formula	case	method	remark	O 1s core-electron binding energy (CEBE) from the adsorbate-free substrate's vacuum level on a scale anchored to one measured line [eV]	binding energy offset of the oxygen 1s photoemission peak from the substrate's own peak [eV]
silanol-terminated SiO₂ (α-cristobalite, (101) face) with 4.9 single ≡Si–OH sites per nm²	O atom (in C2F3O2; bonded to C; accepting an H bond from O) of the adsorbed product of the step OH* + CF3COOH → O2CCF3* + H2O, at a coverage of 0.61/nm²	HSE06 ΔSCF on r²SCAN+rVV10 geometries	its lab check passed, but had no case like this; the product may have lower forms	538.66	0.71